Calculated properties

## molybdenum diselenide (MoSe₂), 2D sheet
DFT-PBE results
calculated minimum direct energy gap: 1.456 eV

## PbVO3 (space group P4mm), +2.25% biaxial strain in the (001) plane
DFT-HSE06 results
largest atomic spin magnetic moment: 1.003 Bohr magnetons